Simulation summary

Formula; Symmetry; Functional; Result
HORb; Cmc2₁; r²SCAN; "largest longitudinal piezoelectric stress constant 0.11 C m⁻²; max. longitudinal piezo coefficient d 7.5 pC/N; max. piezo charge constant d (shear mode) 11.5 pC/N; magnitude of the hydrostatic piezoelectric coefficient dh 3.0 pC/N; highest longitudinal piezoelectric coefficient g 93.3 mV m/N; max. thickness-mode k² 0.4 %"
O₆Pb₂TiZr; Cm; r²SCAN; "largest longitudinal piezoelectric stress constant 7.37 C m⁻²; magnitude of the hydrostatic piezoelectric coefficient dh 21.4 pC/N; highest longitudinal piezoelectric coefficient g 119 mV m/N; max. thickness-mode k² 36.1 %; k²_max (thickness-shear mode) 81.2 %; max. e31,f (clamped film) 12.6 C m⁻²"